Calculated properties

SOGGA predicts that LaSrO4 (Cm) has a volume per atom of 15.7 Å³/atom.